Computed values

* K (space group Im-3m, no. 229), (111) surface plane, 12.0-Å-thick slab: DFT (PBE) work function 2.2 eV [measured: K (Im-3m): work function 2.2 eV (approximate value, photoelectric)]
* Ti5CN4 (space group C2/m, no. 12), V_Ti (q = 0) (next to 6 N), calculated in a cell of 30 atoms: WC density of states within about 0.4 eV of the Fermi level 0.299 states/eV per atom
* Li2NbBiO6 (space group R-3, no. 148): DFT (PBEsol) lowest optical phonon at the zone centre (negative if imaginary) 125.4 cm⁻¹, mean electronic relative permittivity 6.657, long-wavelength refractive index (mean over directions) 2.580
* cubic Ag2O (space group Pn-3m), (111) surface, 5.4 Å film: revPBE ionization potential 5.3 eV
* TiSnTe4 (space group P3m1, no. 156), In_Sn, 1 out of 4: PBE+D3(BJ) density of states within about 0.4 eV of the Fermi level 0.594 states/eV per atom
* Sc4InN5 (space group C2/m, no. 12), (100) surface plane, 18.4-Å-thick slab: B3LYP+D3(BJ) calculated smallest direct gap 1.537 eV
* Mg4ZnO5 (space group R-3m, no. 166), V_O (q = 0) (site 3 of 3), calculated in a cell of 40 atoms: DFT (PBEsol) calculated widest gap near the Fermi level 1.339 eV, calculated gap between filled and empty levels 0.969 eV
* bridgmanite (MgSiO3) (space group Pnma, no. 62), (001) surface plane, 9.5-Å-thick slab: DFT-LDA calculated smallest direct gap 3.629 eV [measured: bulk MgSiO3 (enstatite, Pbca): band gap 8.8 eV (300 K, normal-incidence specular reflectance)]
* PdAu (space group R-3m, no. 166), Pt_Au, +1% (0001) biaxial strain ({111} of the parent cubic lattice), 25% Pt-doped: DFT (PBEsol) lattice constant a 2.846 Å, lattice constant c 13.44 Å, mean distance from the doped site to its 12 nearest neighbours 2.811 Å, change in volume per atom -1.066 %
* WMoO6 (space group Pmn21, no. 31), 2D form, number of layers: 2: HSE06@PBE electron affinity 6.5 eV
* CoPd2NiGe4 (space group Pm, no. 6): DFT-LDA density of states within about 0.4 eV of the Fermi level 0.333 states/eV per atom
* Pb2SSe (space group P4/mmm): DFT (PBEsol) volume 27 Å³/atom